low-density amorphous structure of InGaZnO<sub>4</sub> at 5.53 grams per cubic centimetre, O atom (bonded to 1 In and 2 Ga; to 2 In and 2 Ga without the defect; 3.96 Å from the defect) at interstitial H (charge -1; as H on metal; nearest metals Zn at 1.7 Å, Ga at 1.8 Å, Zn at 2.2 Å, Ga at 2.9 Å and Ga at 3.1 Å) by LAK on r²SCAN geometries (remark: such values missed their lab check; a learned potential made the glass; usually not the lowest form at this charge) → quadrupole coupling C_Q of ¹⁷O 4.27 MHz